Calculated properties

breakup of the free negative ion SiH3SiH⁻ into Si(SiH3)⁻ and H fragments / ωB97M-V//ωB97X-D3(BJ) (remark: not checked against measurements) / energy of dissociation at 0 K: 3.11 eV
the gas-phase dissociation SiF4(NHMe2)⁺ (in loosely held pieces) → SiF4⁺ + HNMe2 / ωB97M-V//ωB97X-D3(BJ) (remark: not checked against measurements) / energy of dissociation at 0 K: 7.14 eV
gas-phase dissociation OiPr⁺ (rearranged) → MeCHO⁺ + CH3, parent molecule: isopropoxyl radical / ωB97M-V//ωB97X-D3(BJ) (remark: not checked against measurements) / energy of dissociation at 0 K: 4.80 eV
gas-phase dissociation WO(NMe2)⁺ → WO + NMe2⁺ / ωB97M-V//ωB97X-D3(BJ) (remark: not checked against measurements; a ground state's spin is unsure; spin-contaminated; the ion is taken intact, though it has a lower isomer) / energy of dissociation at 0 K: 5.05 eV
gas-phase dissociation NiF(dmap)⁺ → NiF⁺ + dmap, dmap: 1-dimethylamino-2-propoxo / ωB97M-V//ωB97X-D3(BJ) (remark: not checked against measurements) / energy of dissociation at 0 K: 5.30 eV
the gas-phase dissociation SnMe2(SiH3)⁻ → SnMe2⁻ + SiH3 / ωB97M-V//ωB97X-D3(BJ) (remark: not checked against measurements) / energy of dissociation at 0 K: 2.84 eV
gas-phase dissociation Sb(NMe2)2⁺ → Sb(NMe2) + NMe2⁺ / ωB97M-V//ωB97X-D3(BJ) (remark: not checked against measurements; a ground state's spin is unsure; the ion is taken intact, though it has a lower isomer) / energy of dissociation at 0 K: 4.83 eV
the gas-phase dissociation GaH3(SMe2)⁺ (in loosely held pieces) → GaH3⁺ (as loosely held pieces) + Me2S / ωB97M-V//ωB97X-D3(BJ) (remark: not checked against measurements; DFT may falsely share the charge between the ion's pieces) / energy of dissociation at 0 K: 2.30 eV